Simulation summary

Task: estimate the r²SCAN result for Ta₂FeAl₃ [P6₃/mmc, No. 194].
Answer: states at the Fermi level 0.36 per eV per atom